DFT results

We ran PBEsol on a neutral Al vacancy in zinc-blende AlAs (space group F-43m) (54-atom cell, As-rich) (remark: doubtful: it includes the strain energy of another functional's geometry) and found that its defect formation energy is 3.16 eV.
When the CoRh(1 0 0) surface (space group Pmmn, no. 59) (5.2 Å film) is calculated with r²SCAN (remark: doubtful: it includes the strain energy of another functional's geometry), the surface energy is 2.36 J/m².
When the LiNiO₂(0 0 1) surface (space group I4₁/amd, no. 141) (4.2 Å film) is calculated with PET-OMAD-S (machine-learned potential), the surface energy is 1.40 J/m².
When the t-LaNbO₄(0 0 1) surface (14.7 Å film) is calculated with PBEsol, the electron affinity is 2.95 eV.
Experiment gives Al2O3 (R-3c) a band gap of 8.8 eV (α (sapphire)). We ran PBEsol on alpha-Al₂O₃ and found that its computed band gap is 5.99 eV.
When a neutral S-on-P antisite in MnPS3 (space group C2/m) (30-atom cell, from the pure elements) is calculated with rev-vdW-DF2, the defect formation energy is 1.96 eV.
We ran PBE on the half-Heusler AuScSn(1 1 0) surface (6.9 Å film) and found that its surface energy is 1.25 J/m².
When the hexagonal BiNa₃(0001) surface (space group P6₃/mmc, no. 194) (19.3 Å film) is calculated with PBE (remark: doubtful: it includes the strain energy of another functional's geometry), the surface energy is 0.23 J/m².
When Cd₄Mg₃ (space group C2/m, no. 12) is calculated with PBE, the computed band gap is 0.00 eV.
When Si₂Sr (space group R-3m, no. 166) is calculated with PBEsol, the density of states within about 0.2 eV of the Fermi level is 0.225 states/eV per atom and the mean Fermi velocity is 4.435 10⁵ m/s.
When GaInSe₃ (space group R3m, no. 160) is calculated with r²SCAN+rVV10, the lowest optical phonon at the zone centre (negative if imaginary) is 38.29 cm⁻¹.
Measurements on O2Si (quartz, P3121) find a band gap of 9.0 eV (approximate). We ran LDA on O₂Si (space group I4₁/amd, no. 141) and found that its computed widest gap near the Fermi level is 5.784 eV and its computed gap between filled and empty levels is 5.784 eV.
We ran PBE+D3(BJ) on MoReS₄ (space group Cm, no. 8) and found that its energy of formation is -0.71 eV per atom.
We ran WC on the (110) surface of B2 ScCd (space group Pm-3m) (14.8 Å film) (remark: doubtful: it includes the strain energy of another functional's geometry) and found that its surface energy is 1.28 J/m².
We ran PET-OMat-S (machine-learned potential) on CoPtSi2 (space group Pmc21) and found that its lowest optical phonon at the zone centre (negative if imaginary) is 81.44 cm⁻¹.
When Mo substituting for W in a sheet of WSe2 (1 in 12) is calculated with HSE06, the ionization potential is 5.53 eV.